compound & symmetry & system & theory & result & expt. \\
\hline
hcp Ta & P63/mmc & - & GGA-PBEsol & density 16.59 g/cm³; mean distance to the nearest neighbour 2.867 Å; lattice constant a 2.867 Å; lattice constant c 5.090 Å; shortest distance from Ta to another atom 2.867 Å & Ta (Im-3m): density 16.6 g/cm³ (bulk) \\
AgCuAl$_2$S$_4$ & I$\bar{4}$ & - & GGA-PBEsol & density 3.800 g/cm³; mean distance to the nearest neighbour 2.295 Å; lattice constant a 5.420 Å; lattice constant c 10.52 Å; mean distance from the Al site to its 4 nearest neighbours 2.268 Å & - \\
zincblende SnC & F$\bar{4}$3m & - & r²SCAN & density 6.736 g/cm³; mean distance to the nearest neighbour 2.187 Å; lattice constant a 5.051 Å; mean distance from the Sn site to its 4 nearest neighbours 2.187 Å & - \\
NaNbS3 & R3c & - & GGA-PBEsol & density 3.354 g/cm³; mean distance to the nearest neighbour 2.393 Å; lattice constant a 6.658 Å; lattice constant c 16.41 Å; mean distance from the Na site to its 6 nearest neighbours 2.932 Å & - \\
YMg$_2$ & P6$_3$/mmc & - & DFT-LDA & density 3.127 g/cm³; mean distance to the nearest neighbour 3.087 Å; lattice constant a 5.930 Å; lattice constant c 9.591 Å; mean distance from the Y site to its 16 nearest neighbours 3.500 Å & a = 6.037 Å (MgZn2 type) \\
Ge3SnTe4 & P4/mmm & - & r²SCAN & density 6.259 g/cm³; mean distance to the nearest neighbour 2.981 Å; lattice constant a 4.303 Å; lattice constant c 12.14 Å; mean distance from the Ge site to its 6 nearest neighbours 3.030 Å & - \\
PtFeCo$_3$Ni$_3$ & P4mm & - & GGA-PBEsol & density 11.23 g/cm³; mean distance to the nearest neighbour 2.476 Å; lattice constant a 3.555 Å; lattice constant c 7.062 Å; mean distance from the Pt site to its 12 nearest neighbours 2.535 Å & - \\
GeZrO3 & P4mm & - & r²SCAN & density 5.012 g/cm³; mean distance to the nearest neighbour 2.048 Å; lattice constant a 4.009 Å; lattice constant c 4.366 Å; mean distance from the Ge site to its 4 nearest neighbours 2.282 Å & - \\
TaB & Fm$\bar{3}$m & - & GGA-PBE & density 13.08 g/cm³; mean distance to the nearest neighbour 2.301 Å; lattice constant a 4.601 Å; mean distance from the B site to its 6 nearest neighbours 2.301 Å & TaB (CrB type, Cmcm): density 14 g/cm³ (pycnometer) \\
vacancy-ordered double perovskite Cs$_2$SnCl$_6$ & Fm$\bar{3}$m & - & r²SCAN & density 3.444 g/cm³; mean distance to the nearest neighbour 2.733 Å; lattice constant a 10.48 Å; mean distance from the Cs site to its 12 nearest neighbours 3.710 Å & a = 10.35 Å (K2PtCl6 type) \\
La2PtGeO6 & R-3 & - & GGA-PBEsol & density 8.471 g/cm³; mean distance to the nearest neighbour 2.044 Å; lattice constant a 5.783 Å; lattice constant c 13.03 Å; mean distance from the Ge site to its 6 nearest neighbours 1.924 Å & - \\
ordered InP$_{0.25}$As$_{0.375}$Sb$_{0.375}$ & P3m1 & - & GGA-PBE & density 5.209 g/cm³; mean distance to the nearest neighbour 2.692 Å; lattice constant a 4.445 Å; lattice constant c 29.26 Å; mean distance from the In site to its 4 nearest neighbours 2.732 Å & - \\
wurtzite CuI & P6$_3$mc & - & GGA-PBE & density 5.623 g/cm³; mean distance to the nearest neighbour 2.632 Å; lattice constant a 4.290 Å; lattice constant c 7.058 Å; mean distance from the I site to its 4 nearest neighbours 2.634 Å & a = 4.31 Å (β (wurtzite), high-temperature phase, stable 402-440 C, high-temperature X-ray diffraction); CuI (F-43m): density 5.62 g/cm³ (288 to 298 K) \\
Fe$_7$Co & Cmmm & - & GGA-PBEsol & density 8.534 g/cm³; mean distance to the nearest neighbour 2.420 Å; lattice constant a 5.590 Å; lattice constant b 7.916 Å; lattice constant c 3.956 Å; mean distance from the Co site to its 8 nearest neighbours 2.422 Å & - \\
WTi$_3$Se$_2$Te$_6$ & P3m1 & - & rev-vdW-DF2 & density 6.801 g/cm³; mean distance to the nearest neighbour 2.700 Å; lattice constant a 3.611 Å; lattice constant c 27.04 Å; mean distance from the Ti site to its 6 nearest neighbours 2.713 Å & - \\
CaHfAsBr & Pmm2 & - & GGA-PBEsol & density 6.929 g/cm³; mean distance to the nearest neighbour 2.698 Å; lattice constant a 4.062 Å; lattice constant b 5.394 Å; lattice constant c 4.084 Å; mean distance from the Hf site to its 6 nearest neighbours 2.820 Å & - \\
Ba2TiNbO6 & P4/mmm & - & GGA-PBEsol & density 6.458 g/cm³; mean distance to the nearest neighbour 2.184 Å; lattice constant a 5.702 Å; lattice constant c 4.044 Å; mean distance from the Ba site to its 12 nearest neighbours 2.854 Å & - \\
Ga$_6$AlN$_2$As$_5$ & Cm & - & GGA-PBE & density 5.125 g/cm³; mean distance to the nearest neighbour 2.215 Å; lattice constant a 16.46 Å; lattice constant b 3.853 Å; lattice constant c 9.271 Å; β of the conventional cell 110.8 ° & - \\
PbSnBr$_4$ & P4/nmm & - & r²SCAN+rVV10 & density 5.898 g/cm³; mean distance to the nearest neighbour 2.926 Å; lattice constant a 5.597 Å; lattice constant c 11.60 Å; mean distance from the Br site to its first shell of neighbours 3.386 Å & - \\
GaBi & R$\bar{3}$m & - & DFT-LDA & density 9.334 g/cm³; mean distance to the nearest neighbour 3.158 Å; lattice constant a 3.402 Å; lattice constant c 14.84 Å; shortest distance from Bi to another atom 3.158 Å & - \\
Nb$_2$CrSi$_6$ & C222 & - & GGA-PBEsol & density 5.535 g/cm³; mean distance to the nearest neighbour 2.501 Å; lattice constant a 4.625 Å; lattice constant b 8.162 Å; lattice constant c 6.459 Å; mean distance from the Cr site to its 10 nearest neighbours 2.612 Å & - \\
NbW$_2$ & P$\bar{3}$m1 & - & GGA-PBEsol & density 15.27 g/cm³; mean distance to the nearest neighbour 2.712 Å; lattice constant a 3.006 Å; lattice constant c 6.400 Å; mean distance from the W site to its 12 nearest neighbours 2.869 Å & - \\
SnO & Fm$\bar{3}$m & - & GGA-PBEsol & density 6.992 g/cm³; mean distance to the nearest neighbour 2.520 Å; lattice constant a 5.039 Å; mean distance from the Sn site to its 6 nearest neighbours 2.520 Å & SnO (tP4, P4/nmm): density 6.45 g/cm³ \\
CdZnSnO$_4$ & Pmc2$_1$ & at 8 GPa & GGA-PBE & density 7.306 g/cm³; mean distance to the nearest neighbour 2.085 Å; shortest distance from Cd to its first shell of neighbours 2.193 Å; longest distance from Cd to its first shell of neighbours 2.513 Å; change in volume -13.08 % & - \\